DFT results

Sc5Ge2As (#140); DFT-r2SCAN; average volume of scandium atoms by Bader partitioning: 13.5 Å^3; average volume of germanium atoms by Bader partitioning: 28.3 Å^3; average volume of arsenic atoms by Bader partitioning: 33.4 Å^3
Ni2Mn3V(PO4)6 (#1); r²SCAN+U; stiffness matrix element C45: 4.2 GPa; stiffness matrix element C46: -4.5 GPa; stiffness matrix element C56: 14.1 GPa
SrYMnSe4 (#11); DFT-HSE06; calculated direct band gap: 0.95 eV
TaRh3Ga2 (#123); DFT-r2SCAN; EFG Vzz (Ga): -1.31 ×10²¹ V/m²; asymmetry parameter η of the Ga EFG tensor: 0.00; abs(CQ) for Ga: 5.42 MHz; highest pure quadrupole resonance frequency of gallium: 2.71 MHz
TiNbTe4 (#10); r²SCAN+rVV10; B0: 32 GPa
BaY2S4 (Pnma); r²SCAN+rVV10; shear modulus: 35.3 GPa; Young's modulus of elasticity: 89.9 GPa; Poisson's ratio ν: 0.27; density: 4.13 g/cm3; incompressibility K: 65.1 GPa; elastic anisotropy index Aᵁ: 0.10 [expt.: density 4.1 g/cm³ (CaFe2O4 type, pycnometry)]
Ag2HgCdF8 (#22); DFT-r2SCAN; occupation n_4d per Ag atom: 9.3; DOS-weighted average of E − E_VBM over occupied Ag 4d states: -2.16 eV; occupation n_5d per Hg atom: 9.9; DOS-weighted average of E − E_VBM over occupied Hg 5d states: -4.15 eV; occupation n_4d per Cd atom: 10; DOS-weighted average of E − E_VBM over occupied Cd 4d states: -5.93 eV
NiCuZn (#15); DFT-r2SCAN; occupation n_3d per Ni atom: 9.0; Ni 3d-band center vs. EF (occupied states): -1.52 eV; occupation n_3d per Cu atom: 9.8; Cu 3d-band center vs. EF (occupied states): -3.17 eV; occupation n_3d per Zn atom: 10; Zn 3d-band center vs. EF (occupied states): -7.54 eV
Tl3Pm2ErTe6 (#12); r²SCAN+rVV10; average volume of thallium atoms by Bader partitioning: 32.0 Å^3; average volume of promethium atoms by Bader partitioning: 20.8 Å^3; average volume of erbium atoms by Bader partitioning: 17.2 Å^3; average volume of tellurium atoms by Bader partitioning: 43.8 Å^3
CaCTeO5 (#61); r²SCAN+SOC; valence-band spin-splitting energy: 0.00 meV; valence-band spin-splitting strength αv: 0.00 eV Å; energy separation of the spin-split conduction bands: 0.00 meV; SOC-induced spin-splitting parameter α (conduction band): 0.00 eV Å
FeU2Se5 (#15); DFT-r2SCAN; DOS-weighted average of E − E_VBM over occupied Se 4p states: -2.97 eV
CrTa3S6 (P6322); DFT-r2SCAN; abs(CQ) for S: 6.20 MHz; highest pure quadrupole resonance frequency of sulfur: 3.11 MHz
MgAlB14 (#74); DFT-r2SCAN; aluminum 3p density of states at the Fermi energy per eV per aluminum atom: 0.073; boron 2p density of states at the Fermi energy per eV per boron atom: 0.054
Sr3Mn2GaO9 (#164); r²SCAN+U; dip position in the reflection spectrum: 420 nm; R_min at the reflectivity dip: 17 %
K2SrNpSe4 (#10); r²SCAN+rVV10 shifted to the HSE06 gap; 589 nm refractive index for polarization 38° off the c-axis: 2.28; n (E ∥ b, λ = 589 nm): 2.49; n (λ = 589 nm, E at 20° to a): 2.58
Hf3PdZn2 (#99); DFT-r2SCAN; ħω_p: 2.82 eV; RMS Fermi velocity: 3.23 ×10⁵ m/s; interconnect figure of merit ρλ: 22.0 ×10⁻¹⁶ Ω m²; minimum plasma energy ħω_p: 1.48 eV; maximum plasma frequency: 3.30 eV; product of resistivity and electron mean free path along the most favourable axis: 16.8 ×10⁻¹⁶ Ω m²